Computed values

RbCsMgBrCl$_3$ (I4mm, No. 107); HSE06 (remark: doubtful: it includes the strain energy of another functional's geometry); enthalpy of mixing ΔH$_{mix}$ from the I4mm end members RbCsMgCl$_4$ and RbCsMgBr$_4$ -8.486 meV per atom